{"formula": "TiNbAl6", "sg": "C2/m", "case": "-1.2% biaxial strain in the (100) plane", "xc": "DFT-PBEsol", "longest distance from Al to its first shell of neighbours [Å]": 2.889, "strain normal to the (100) plane [%]": 0.460}
{"formula": "AlB3N4", "sg": "Imm2", "case": "at 1.5 GPa", "xc": "PBE+D3(BJ)", "longest distance from Al to its first shell of neighbours [Å]": 1.695, "change in volume [%]": -4.011}
{"formula": "Al2Zr2O7", "sg": "C2/m", "case": "at 12 GPa", "xc": "DFT-r2SCAN", "longest distance from Al to its first shell of neighbours [Å]": 1.805, "change in volume [%]": -9.341}
{"formula": "Bi2FeAlO6", "sg": "C2/m", "case": "at 8 GPa", "xc": "DFT-PBEsol", "longest distance from Al to its first shell of neighbours [Å]": 1.874, "change in volume [%]": -4.619}
{"formula": "In3AlP4", "sg": "Cm", "case": "-0.8% uniaxial strain along [001]", "xc": "DFT-r2SCAN", "longest distance from Al to its first shell of neighbours [Å]": 2.423, "mean transverse strain [%]": 0.215}
{"formula": "Ga4AlP5", "sg": "Imm2", "case": "-1.2% biaxial strain in the (001) plane", "xc": "DFT-PBE", "longest distance from Al to its first shell of neighbours [Å]": 2.370, "strain normal to the (001) plane [%]": 1.032}
{"formula": "PbAl2S4", "sg": "Cccm", "case": "+2% biaxial strain in the (001) plane", "xc": "DFT-PBEsol", "longest distance from Al to its first shell of neighbours [Å]": 2.302, "strain normal to the (001) plane [%]": -1.392}
{"formula": "Ga3AlN4", "sg": "Pm", "case": "at 4 GPa", "xc": "DFT-PBEsol", "longest distance from Al to its first shell of neighbours [Å]": 1.892, "change in volume [%]": -1.884}
{"formula": "Ga4Al2PAs5", "sg": "Cm", "case": "+3% biaxial strain in the (100) plane", "xc": "DFT-PBEsol", "longest distance from Al to its first shell of neighbours [Å]": 2.503, "strain normal to the (100) plane [%]": -1.390}
{"formula": "LaAlO3 (lanthanum aluminium oxide)", "sg": "Imma", "xc": "DFT-PBEsol", "longest distance from Al to its first shell of neighbours [Å]": 1.899}
{"formula": "Ga4AlPAs4", "sg": "Cm", "case": "+0.75% biaxial strain in the (001) plane", "xc": "DFT-PBEsol", "longest distance from Al to its first shell of neighbours [Å]": 2.458, "strain normal to the (001) plane [%]": -0.553}
{"formula": "WAl4", "sg": "Cm", "case": "-0.5% uniaxial strain along [001]", "xc": "DFT-r2SCAN", "longest distance from Al to its first shell of neighbours [Å]": 3.296}
{"formula": "InGa2AlO6", "sg": "Cm", "case": "-1% biaxial strain in the (010) plane", "xc": "DFT-PBE", "longest distance from Al to its first shell of neighbours [Å]": 1.823, "strain normal to the (010) plane [%]": 0.613}
{"formula": "MgZnAl4O8", "sg": "Cm", "case": "-0.75% biaxial strain in the (001) plane", "xc": "DFT-r2SCAN", "longest distance from Al to its first shell of neighbours [Å]": 2.017, "strain normal to the (001) plane [%]": 0.792}
{"formula": "In6GaAlN8", "sg": "Pm", "case": "-0.5% biaxial strain in the (001) plane", "xc": "DFT-PBE", "longest distance from Al to its first shell of neighbours [Å]": 2.042, "strain normal to the (001) plane [%]": 0.323}
{"formula": "Sc3InAl2N6", "sg": "C2", "case": "-2% uniaxial strain along [001]", "xc": "DFT-r2SCAN", "longest distance from Al to its first shell of neighbours [Å]": 2.147, "mean transverse strain [%]": 0.431}